## tetragonal ZnB2Se4 (1 0 0) (I-4)
DFT (r2SCAN) results
surface energy: 0.51 J/m2